compound; symmetry; functional; shear modulus [GPa]; elastic modulus [GPa]
Ti3Tc2O10; I41md; r2SCAN+U; 105; 276
orthorhombic In12P10S3; No. 36; r2SCAN+rVV10; 24; 62